DFT results

compound  space group  case  method  remark  lowest plasmon energy for the most conductive or the average polarisation [eV]
V2Mn3Al  P-3m1  -  r2SCAN, for the best-conducting or the mean polarisation  above a zero of ε1 at 1.14 eV that is too damped to count  16.08
BaPd2In3  Cmcm, #63  -  r2SCAN, for the best-conducting or the mean polarisation  -  10.51
CdSn2Sb2  R-3m  -  r2SCAN+rVV10, for the best-conducting or the mean polarisation  above a zero of ε1 at 1.23 eV that is too damped to count  13.68
Fe12As5  R32, #155  -  r2SCAN+rVV10, for the best-conducting or the mean polarisation  above a zero of ε1 at 0.11 eV that is too damped to count  20.19
ZrZn2Ge2  Cmcm, #63  -  r2SCAN, for the best-conducting or the mean polarisation  above a zero of ε1 at 0.72 eV that is too damped to count  16.86
Hf2CuGe4  Cmcm, #63  -  r2SCAN, for the best-conducting or the mean polarisation  above a zero of ε1 at 0.70 eV that is too damped to count  18.52
V3Rh5  Amm2, #38  -  r2SCAN, for the best-conducting or the mean polarisation  above a zero of ε1 at 0.55 eV that is too damped to count  10.17
Pd16B3  C2/c, #15  -  r2SCAN, for the best-conducting or the mean polarisation  above a zero of ε1 at 5.39 eV that is too damped to count  23.05
KIn4  I4/mmm, #139  wavelength: 633, thickness: 10  r2SCAN+rVV10, for the best-conducting or the mean polarisation  above a zero of ε1 at 1.10 eV that is too damped to count  10.55
Hf3Fe8Ga  R3m, #160  wavelength: 633, thickness: 10  r2SCAN, for the best-conducting or the mean polarisation  above a zero of ε1 at 0.84 eV that is too damped to count  18.34
Mg2IrSn  P63/mmc  -  r2SCAN, for the best-conducting or the mean polarisation  above a zero of ε1 at 3.14 eV that is too damped to count  14.59
Sc2BiO  P4/nmm, #129  -  r2SCAN, for the best-conducting or the mean polarisation  above a zero of ε1 at 1.20 eV that is too damped to count  13.74